Calculated properties

PBE run on trigonal TaMoN2 (space group P-3m1, No. 164) finished: length of lattice vector a = 2.892 Å, unit cell dimension c = 5.783 Å
PBEsol run on orthorhombic Fe2Pt3Ni3 (space group Pmm2, No. 25), Pd_Pt center (site 2 of 2), 8.33% Pd-doped finished: length of lattice vector a = 3.640 Å, cell parameter along the b axis = 5.296 Å, unit cell dimension c = 5.235 Å, mean distance between the dopant and its 12 nearest neighbours = 2.637 Å, ΔV_atom/V_atom = -0.162 %
PBEsol run on monoclinic Ge2BiSbTe5 (space group Cm, No. 8) finished: length of lattice vector a = 13.47 Å, cell parameter along the b axis = 6.059 Å, unit cell dimension c = 9.515 Å, ρ_calc = 6.696 g cm⁻³, mean nearest-neighbor separation = 2.857 Å, cell angle beta (conventional cell) = 134.6 deg
PBEsol run on orthorhombic NbMo2Al (space group Ama2, No. 40) finished: length of lattice vector a = 4.997 Å, cell parameter along the b axis = 7.057 Å, unit cell dimension c = 7.068 Å
PBEsol run on tetragonal Li2Mg3As2Se (space group P4/mmm, No. 123) finished: length of lattice vector a = 3.867 Å, unit cell dimension c = 9.859 Å
PBEsol run on GeSiO4 (space group P21/c) finished: length of lattice vector a = 5.133 Å, cell parameter along the b axis = 4.333 Å, unit cell dimension c = 5.135 Å
PBEsol run on orthorhombic AuCuSn2 (space group Imm2, No. 44) finished: length of lattice vector a = 4.269 Å, cell parameter along the b axis = 10.49 Å, unit cell dimension c = 7.298 Å, ρ_calc = 10.12 g cm⁻³, mean nearest-neighbor separation = 2.640 Å, shortest interatomic distance = 2.472 Å
PBE run on tetragonal ordered Sc0.75Al0.25N (space group I4/mmm, No. 139), C_N center (next to 1 Al and 5 Sc), 1 of 16 replaced finished: length of lattice vector a = 4.477 Å, unit cell dimension c = 8.782 Å, mean distance between the dopant and its 6 nearest neighbours = 2.242 Å, ΔV_atom/V_atom = 1.055 %
PBEsol run on tetragonal BaPd2PAs (space group P4/mmm, No. 123), S_P center, 12.5% S-doped finished: length of lattice vector a = 4.264 Å, unit cell dimension c = 11.36 Å, mean distance between the dopant and its 5 nearest neighbours = 2.553 Å, ΔV_atom/V_atom = -0.643 %
PBE run on Na2TaNbO6 (space group R3), Cd substituting for Na (site 2 of 2), 1 in 6 finished: length of lattice vector a = 5.548 Å, unit cell dimension c = 13.77 Å, mean distance between the dopant and its 6 nearest neighbours = 2.513 Å, ΔV_atom/V_atom = -0.249 %
PBEsol run on orthorhombic Ti2TaVSi4 (space group Pmmm, No. 47) finished: length of lattice vector a = 3.480 Å, cell parameter along the b axis = 4.333 Å, unit cell dimension c = 7.477 Å, ρ_calc = 6.481 g cm⁻³, mean nearest-neighbor separation = 2.534 Å, average distance from V to its 12 nearest neighbors = 2.705 Å
r²SCAN run on trigonal ordered In0.5Al0.5Sb (space group P3m1, No. 156), Zn_In center, 11.1% Zn-doped finished: length of lattice vector a = 4.456 Å, unit cell dimension c = 7.390 Å, mean distance between the dopant and its 4 nearest neighbours = 2.637 Å, ΔV_atom/V_atom = -1.524 %